With PBEsol, we obtain for MgCaScIn [F-43m] a lowest optical phonon at the zone centre (negative if imaginary) of 124.3 cm⁻¹, an electron-phonon coupling constant λ of 0.130 and an electrons' mean free path at 300 K of 13.18 nm.

With HSE06, we obtain for dihafnium silicide [I4/mcm] a calculated band gap of 0.0 eV.